Calculated properties

According to HSE03, ClCu2I (P3m1) has a calculated E_g of 1.79 eV.
According to HSE06@PBE, In4S2SeTe (Pm) ((001) in-plane biaxial strain of -2.25%) has a calculated E_g of 0.63 eV.